| Crystal | Case | Theory | Remark | Ge 3d5/2 binding energy (referenced to the vacuum level of the adsorbate-free surface, calibrated to one measured line) [eV] | Ge 3d5/2 BE shift from the substrate signal [eV] |
|---|---|---|---|---|---|
| H/Ge(100)-(2×1) (1 ML, one H per dimer atom) | surface Ge atom (bonded to 3 Ge, and to Si of the adsorbate; 0.1 Å above the adsorbate-free surface's top heavy atom) beside the adsorbed product of the step Ge-H* + SiH2(NEt2)2 → Ge-SiH2(NEt2)* + HNEt2, coverage 0.78 × 10¹⁴ cm⁻² | HSE06 ΔSCF on r²SCAN+rVV10 geometries | its lab check passed, but had no case like this; a 3p hole stands in for the 3d one; the product may have lower forms | 33.58 | -0.12 |